Calculated properties

vacancy-ordered double perovskite PtCs₂I₆, neutral Csᵢ defect, periodic cell with 36 atoms / r2SCAN meta-GGA / maximum atomic displacement in the host lattice 1.609 Å